Calculated properties

When the neutral Co vacancy (VCo) (next to 1 P, 3 Sb and 4 Zr) in rhombohedral Co₂Zr₂PSb in R3m (24-site supercell, all Δμ = 0 relative to the elemental phases) is calculated with PET-OMat-S (machine-learned potential), the formation enthalpy is 1.24 eV.